Calculated properties

Crystal	Symmetry	System	Functional	Remark	Result
KMg2Cd2P3	R-3m	lattice parameters set to KMg2Cd2As3 values	DFT-PBEsol	without LO-TO splitting	maximum zone-center phonon frequency (no LO-TO splitting) 368 cm-1
Ge3Si4C7	R3m	-	DFT-r2SCAN	-	hole eff. mass (directional harmonic avg.) 0.554 m_e